Simulation summary

Task: estimate the ωB97M-V//r²SCAN+rVV10 result for the reaction Cr(CO)6 → Cr(CO)5* + CO (neutral ligand's displacement) on hydroxylated α-Al₂O₃(0001) surface (15.3 bridging OH nm⁻²) (1.37 nm² supercell) (remark: not checked against measurements).
Answer: adsorption energy before reaction (negative if bound) -0.47 eV, reaction energy (from the separated reactants to the separated products) 0.42 eV, reaction energy (from the separated reactants to the adsorbed products, before desorption) 0.18 eV and desorption energy of the gaseous product 0.24 eV

Task: estimate the GGA-PBEsol result for the densely packed B-step with triangular microfacets on the Ti termination of the (111) surface of TiN [Fm-3m, no. 225] (unreconstructed single-layer step, (553) vicinal, 11.2 Å terraces, lowest-energy PBEsol edge termination at midway chemical potentials, least-coordinated atom Ti with 3 neighbours, 0.67 excess N atoms per period relative to bulk and terraces) (remark: the same calculation in r2SCAN+rVV10 missed its lab check; the unreconstructed terrace may be unstable against steps).
Answer: step formation energy per period (chemical potentials midway between the pure elements' limits) -527 meV, step formation energy per length (chemical potentials midway between the pure elements' limits) -176.9 meV/Å, step formation energy per period (Ti-rich, at pure Ti's chemical potential) 769 meV and step formation energy per period (N-rich, at pure N's chemical potential) -1822 meV

Task: estimate the r²SCAN-D4/SMD//B3LYP-D4 with no outer waters result for the aqueous conversion of [Hf(C4H4O4)(OH)2(H2O)2] (octahedral, singlet, ligand bound by 2 carboxyl O) to [Hf(C4H5O4)(OH)3(H2O)2] (octahedral, singlet, ligand bound by 1 carboxyl O, protonated at carboxyl O) (balanced by liquid water; ligand, in any protonation state: succinate) (remark: not checked against measurements).
Answer: standard Gibbs energy change at 25 °C 2.6 kJ/mol

Task: estimate the ωB97M-V/C-PCM//B3LYP-D4 result for Si–O bond cleavage in Si(OSiH₃)₃-OSiH₃ (SiO₂ cluster model) by HF with HCl in aqueous solution (microsolvated by 3 additional H2O, c(preassociated etchant) = 1 mol/L, associative path) (remark: this method missed its lab check; the change with temperature is unreliable).
Answer: log10 of the Eyring rate per bond in s⁻¹ (80 °C, 1 mol/L of preassociated etchant) -1.3

Q: What does RPBE on r²SCAN geometries give for a tin atom occupying an aluminum lattice site (Sn_Al) in PtAl₂ [Fm-3m, no. 225] (chemical potentials bounded by the elemental phases or spontaneous vacancy formation, competing compounds not considered) (remark: not checked against measurements)?
A: The solution energy (Pt-rich, Sn from bulk Sn) is -0.53 eV and the solution energy (Al-rich, Sn from bulk Sn) is 0.79 eV.

Q: What does r²SCAN on r²SCAN+rVV10 geometries give for the reaction Ti-O + CH3OH → Ti-OCH3 + H-O of one molecule with one Ti-O bond in TiO₂ (amorphous) (for one representative 1.95 Å Ti–O bond, attacked Ti coordinated by 6 O, leaving O by 3 Ti, at 107° and 135° to the breaking bond) (remark: the same calculation in r2SCAN+rVV10 missed its lab check on reaction energies; a learned potential made the glass; other bonds change too; the search is unsure in glasses with a metal; the attacked bond doesn't fully break)?
A: The reaction energy (from the free gas and the empty glass, negative if favourable) is 3.04 eV.

Q: What does binary-encounter-Bethe (BEB) theory on G0W0 levels//ωB97X-D3(BJ) give for gaseous ZnEt(NHMe) (name: ethyl(methylamido)zinc) (remark: this method missed its lab check)?
A: The peak total electron-impact ionization cross section is 14.9 Å².

Q: What does optB88-vdW//rev-vdW-DF2 give for the reaction Ir(hfac)(CO)2* → Ir(hfac)(CO)* + CO* on Ir(211) precovered with 1.1 hfac per nm² (1.82 nm² cell, hfac: hexafluoroacetylacetonate) (remark: the same calculation in rev-vdW-DF2 missed its lab check on clean surfaces' barriers)?
A: The activation barrier from the adsorbed reactant is 0.01 eV, the energy of the transition state relative to the gas-phase reactant is -3.98 eV and the energy of the transition state less that on the clean surface, both relative to the gas is 0.12 eV.

Q: What does RPBE on r²SCAN geometries give for Ta-site Pt in amorphous Ta₅₀C₂₅N₂₅ (averaged over the different sites) (remark: not checked against measurements; a learned potential made the glass)?
A: The substitution energy (against bulk Pt and bulk Ta) is 1.47 eV.

Q: What does transition-state theory on ωB97M-V//r²SCAN+rVV10 give for the etch step (*O)3Si(OH) + HF(g) + NH3(g) → (*O)2SiF(OH) + *OH + NH3(g) (HF breaking the Si-O back bond, with NH3 as the proton's relay) on a-SiO₂ surface, OH coverage 4.1 nm⁻² (initial d(Si–O) = 1.59, 1.61, 1.64, 1.65 Å at one Si site, 1.45 nm² supercell) (remark: r2SCAN+rVV10 missed its lab check on barriers; one patch of a glass that a learned potential made; one site of one small amorphous model; the surface is metastable, as it has a lower form)?
A: The log10 of the rate constant of crossing the barrier in s⁻¹ (from the adsorbed state, 25 °C) is -0.7, the log10 of the rate constant of crossing the barrier in s⁻¹ (from the adsorbed state, 250 °C) is 4.9 and the log10 of the rate constant of crossing the barrier in s⁻¹ (from the adsorbed state, 600 °C) is 7.9.

Task: estimate the r²SCAN+rVV10 result for originally adsorbate-free amorphous InGaZnO₄ following an uptake of 12.0 HBr per nm² (1.16 nm² supercell) (remark: a rebuilt layer, which a real surface needn't reach; one patch of a glass that a learned potential made).
Answer: mean Bader charge before the modification (surface Zn bonded to 1 Br of the added atoms) 1.28 e, mean Bader charge after the modification (surface Zn bonded to 1 Br of the added atoms) 1.33 e, mean length of the intact back bonds to O before the modification (surface Zn bonded to 1 Br of the added atoms) 1.866 Å and mean length of the intact back bonds to O after the modification (surface Zn bonded to 1 Br of the added atoms) 2.107 Å

Q: What does r²SCAN+rVV10 give for an isolated P atom on free-standing 1L h-BN with a hexagonal six-atom pore whose 6 rim atoms are each bonded to one H (at a site where it displaces an atom of the sheet) (remark: bonds of the sheet break open)?
A: The distance from the sheet's mid-plane is 1.66 Å, the lateral distance from the defect's centre is 1.50 Å, the shortest distance from the guest P to the sheet's H is 1.42 Å and the shortest distance from the guest P to the sheet's B is 1.97 Å.

Task: estimate the DD-RSH-CAM result for a ruthenium atom occupying an indium lattice site (Ru_In) in ordered In₀.₅Al₀.₅P [P-4m2, no. 115].
Answer: emission width at 300 K (hole capture at charge -1) 0.26 eV

Q: What does r²SCAN+rVV10 give for In₂Te₃ bilayer of the α-In₂Se₃ type, fourfold faces on the outside, going from AbBcA BaCcB to AbBcA CbAaC stacking by sliding (site order: bottom to top, uppercase = anion) (remark: this method missed its lab check; a layer's own planes slip at some shifts, so it may keep its form only by symmetry)?
A: The width of a shear domain wall (Frenkel-Kontorova model) is 3.33 nm.

Task: estimate the transition-state theory with Eckart tunneling on r²SCAN-D4//ωB97X-D3(BJ) result for the gas-phase reaction Hf(CH3O)(MeCp)2(CH3) + HOSiH2OSiH2OH → Hf(OSiH2OSiH2OH)(CH3O)(MeCp)(CH3) + MeCpH (path: direct proton transfer from the second OH; second reactant: a molecular model of a pair of neighbouring silanols; surface modeled: silica; MeCpH: 1-methylcyclopentadiene) (remark: not checked against measurements; part of the path wasn't followed, so the barrier may be higher).
Answer: log10 of the rate constant in cm³ molecule⁻¹ s⁻¹ (100 °C, high-pressure limit) -18.4, log10 of the rate constant in cm³ molecule⁻¹ s⁻¹ (200 °C, high-pressure limit) -18.2, log10 of the rate constant in cm³ molecule⁻¹ s⁻¹ (300 °C, high-pressure limit) -18.1 and log10 of the rate constant in cm³ molecule⁻¹ s⁻¹ (400 °C, high-pressure limit) -18.0

Q: What does HSE06 on r²SCAN geometries give for a Zn atom (bonded to 4 O at 1.97 to 2.14 Å) in amorphous Ga-Zn oxide (Ga:Zn = 1:2) (defect-free, quenched sample 6) (remark: such values missed their lab check; a learned potential made the glass)?
A: The quadrupole coupling C_Q of ⁶⁷Zn is 24.2 MHz.

Task: estimate the HSE06 result for the complex formed by a boron atom occupying a gallium lattice site and a beryllium atom occupying a gallium lattice site (B_Ga–Be_Ga) in wurtzite GaN (charge-state-specific ground-state geometry) (remark: the pair may not be bound; not checked against measurements).
Answer: relaxation volume (charge -1, Fermi level at the valence band top) -20.0 Å³, relaxation volume (charge -1, Fermi level at the conduction band bottom) -26.1 Å³, slope of the formation energy with tensile biaxial strain in the (001) plane (charge -1, Fermi level at the valence band top) 422 meV/%, slope of the formation energy with tensile strain under uniaxial stress along [100] (charge -1, Fermi level at the valence band top, minimum over orientations) 136 meV/% and slope of the formation energy with tensile strain under uniaxial stress along [100] (charge -1, Fermi level at the valence band top, maximum over orientations) 147 meV/%

Q: What does LC-ωPBE-D3(BJ)/SMD//B3LYP-D4 give for Si–O bond cleavage in Si(GeH₃)₃-OH (a cluster model of SiGe) by F⁻ in aqueous solution (associative pathway, 3 additional explicit waters, etchant concentration 1 mol/L) (remark: this method missed its lab check)?
A: The Gibbs energy of the reactant complex relative to the separated reactants (25 °C) is 20.6 kJ/mol, the Gibbs energy of the first transition state relative to the separated reactants (Si-F forms, 25 °C) is 59.0 kJ/mol, the Gibbs energy of the intermediate relative to the separated reactants (adduct, 25 °C) is 45.0 kJ/mol, the Gibbs energy of the second transition state relative to the separated reactants (Si-O breaks and 2 H transfers, 25 °C) is 93.7 kJ/mol and the Gibbs energy of the product complex relative to the separated reactants (25 °C) is 86.4 kJ/mol.

Task: estimate the r²SCAN ΔSCF on r²SCAN+rVV10 geometries result for a C atom (in CH3; bonded to 3 H, and to 3 Cu of the surface) of reacted CdMe2 (split into CH3Cd (on Cu) and CH3 (on Cu)) on bare Cu(111) (coverage 1.14 per nm²) (remark: not checked against measurements; other products may be lower).
Answer: core-level C 1s binding-energy shift (relative to C bonded to 3 H and Cd in gaseous CdMe2, after adding the adsorbate-free surface's work function) -0.91 eV, initial-state part of the C 1s shift (relative to C bonded to 3 H and Cd in gaseous CdMe2, after adding the adsorbate-free surface's work function) 1.97 eV and final-state (screening) part of the C 1s shift (relative to C bonded to 3 H and Cd in gaseous CdMe2, after adding the adsorbate-free surface's work function) -2.88 eV

Q: What does r²SCAN with a full core hole give for an O atom (neighbours Zn at 1.90 Å (which has 5 O), In at 2.09 Å (5 O), In at 2.13 Å (6 O), In at 2.25 Å (6 O)) in indium zinc oxide (amorphous, 2 In per 1 Zn) (quenched sample no. 6, free of defects, convolved with a 1 eV broadening function, energies calibrated on the observed peak of ZnO) (remark: such values missed their lab check; a learned potential made the glass)?
A: The onset of the O K-edge absorption (where the cross-section reaches 0.25 Mb) is 531.93 eV, the centroid of the O K-edge absorption (over 528 to 548 eV) is 538.55 eV, the peak energy of the O K-edge absorption (1st of 2 peaks) is 533.6 eV and the peak energy of the O K-edge absorption (2nd of 2 peaks) is 538.2 eV.

Q: What does r²SCAN+rVV10 give for a ferroelectric Pca2_1 Hf₀.₅Zr₀.₅O₂(001) film sandwiched between Mo(110) electrodes under short-circuit conditions (8 cation planes thick, ordered alloy, bcc Mo strained to fit the film, abrupt single-domain model, polarization counted from cubic fluorite, with Sc in place of all the outermost cations and 1/2 O removed for each outermost cation at its top interface, polarized away from the top interface, planes counted from the interface that the polarization points away from) (remark: not checked against measurements)?
A: The density of states at the Fermi level in cation plane 1 is 0.045 per eV per cation, the density of states at the Fermi level in cation plane 2 is 0.0037 per eV per cation, the density of states at the Fermi level in cation plane 3 is 0.00038 per eV per cation, the density of states at the Fermi level in cation plane 4 is 2.5e-05 per eV per cation, the density of states at the Fermi level in cation plane 5 is 4.7e-05 per eV per cation and the density of states at the Fermi level in cation plane 6 is 0.00061 per eV per cation.

Task: estimate the r²SCAN-D4//ωB97X-D3(BJ) result for the gas-phase dissociative electron attachment e⁻ + La(OH)(OEt)2 → La(OEt)2 + OH⁻ (remark: not checked against measurements).
Answer: thermochemical threshold energy at 0 K 3.35 eV

Task: estimate the CCSD(T)//ωB97X-D3(BJ) result for the gas-phase dissociative electron attachment e⁻ + IrCp(N2) → Ir(N2) + Cp⁻ (remark: not checked against measurements).
Answer: thermochemical threshold energy at 0 K 1.76 eV

Q: What does transition-state theory on r²SCAN+rVV10 give for Fe/Au(111) (single adatom, B step, triangular microfacet) (remark: this method missed its lab check on barriers; the prefactor is assumed, and may be tenfold off; only a scale, as the barrier is under 3 kT)?
A: The rate per path of descending the step by exchange (25 °C) is 4.3e+11 s⁻¹, the rate per path of descending the step by exchange (100 °C) is 6.2e+11 s⁻¹, the rate per path of descending the step by exchange (250 °C) is 9.5e+11 s⁻¹ and the rate per path of descending the step by exchange (400 °C) is 1.2e+12 s⁻¹.

Q: What does GGA-PBEsol give for B diffusion along the coincidence interface of Ru(0001) with Si-terminated 3C-SiC(111) (periodic interface cell with 4:3 surface cells, 30° between the lattices, SiC strain 1.4% × 1.4%) (remark: the same calculation in r2SCAN missed its lab check; an idealized interface)?
A: The migration barrier of the interstitial B (along [2-1-10]) is 2.31 eV and the migration barrier of the interstitial B (along [01-10]) is 2.31 eV.

Task: estimate the binary-encounter-Bethe (BEB) theory on G0W0 levels//ωB97X-D3(BJ) result for gaseous MoCl5(NCO) (name: pentachloro(isocyanato)molybdenum) (remark: not checked against measurements).
Answer: peak total electron-impact ionization cross section 26.7 Å² and electron energy at the peak of the ionization cross section 72 eV

Q: What does r²SCAN on HSE06 geometries give for the complex formed by a beryllium atom occupying an aluminum lattice site and a scandium atom occupying an aluminum lattice site (Be_Al–Sc_Al) in wurtzite AlN [P6₃mc, no. 186] (charge 0, spin 1/2, about C1 symmetry, nucleus: Al with 4 N at 1.87 to 1.90 Å, 1.88 Å from the atom with the most spin, the higher in isotropic coupling's size of 2 such) (remark: the isotropic part lacks core polarization)?
A: The isotropic ²⁷Al hyperfine coupling a is -27.7 MHz and the axial ²⁷Al hyperfine coupling b (A∥ = a + 2b) is 0.77 MHz.

Q: What does r²SCAN give for an O atom (bonded to 1 Ga and 3 Zn; 2.95 Å from the defect) at interstitial H (charge +1; as a hydroxyl; nearest metals Ga at 2.4 Å, Zn at 2.5 Å, Ga at 2.6 Å, Zn at 3.1 Å and Zn at 3.1 Å) in gallium zinc oxide (amorphous, 1 Ga per 1 Zn) (remark: not checked against measurements; a learned potential made the glass; includes a lasting rearrangement of the glass; without the cell's charged background, about 0.2 eV higher per unit of positive charge; with the core hole its sign may differ)?
A: The initial-state O 1s binding-energy shift (relative to its element's mean in the defect-free film) is 0.47 eV and the initial-state O 1s binding-energy shift (relative to the same atom without the defect) is 0.05 eV.

Q: What does PBEsol on r²SCAN geometries give for germanium diffusion via vacancies in ScAl [Pm-3m, no. 221] (from substitutional Ge on the Sc sublattice plus an Sc vacancy, the most stable pair having Ge on an Al site) (remark: not checked against measurements; an upper bound; activation energies built on it missed their lab check)?
A: The migration barrier (in all three dimensions) is 1.34 eV and the top of the highest hop in which the guest moves (above the lowest guest-vacancy pair) is 1.07 eV.

Task: estimate the LAK ΔSCF on r²SCAN geometries result for a Zr atom (bonded to 4 O at 2.20 to 2.29 Å and 1 N at 2.27 Å; bonded to the added N; 2.4 Å into the orthorhombic Hf0.5Zr0.5O2 from the electrode's outer plane that the polarization points towards) at interstitial N (1.4 Å outside the electrode's outer plane that the polarization points towards) in a stack of orthorhombic-phase Hf₀.₅Zr₀.₅O₂ with TiN(111) top and bottom electrodes (remark: atoms' shifts narrowly missed their lab check; one small model of the interface; the stack's own moments are left out; without the defect, a final state screened by an electron from the metal, up to 1 eV under the poorly screened one).
Answer: core-level Zr 3d binding-energy shift (relative to the same atom without the defect) 0.37 eV

Task: estimate the HSE06 result for interstitial Mo in stibnite Sb2S3 [Pnma] (remark: a lower state may be missing; less sure for a partly filled d or f shell; this method missed its lab check).
Answer: transition level above valence band (+5/+3) 0.45 eV, transition level below conduction band (+5/+3) 1.39 eV, transition level above valence band (-2/-3) 1.51 eV and transition level below conduction band (-2/-3) 0.32 eV

Q: What does PBE0-D3(BJ)//ωB97X-D3(BJ) give for the gas-phase ion-pair formation e⁻ + PtCl2(PMe3) → PtCl(PMe3)⁺ + Cl⁻ + e⁻ (remark: not checked against measurements)?
A: The thermochemical threshold energy at 0 K is 7.43 eV.